First-principles data

| crystal | symmetry | system | method | frequency below which heat is carried in 100 nm grains (50%) [cm-1] | frequency below which heat is carried in 100 nm grains (90%) [cm-1] |
|---|---|---|---|---|---|
| CuCd2GaTe4 | I-42m, No. 121 | temperature: 300 K | r2SCAN+rVV10 | 37 | 94 |
| Mg2FeRuO6 | R3, No. 146 | temperature: 300 K | r2SCAN+U | 111 | 215 |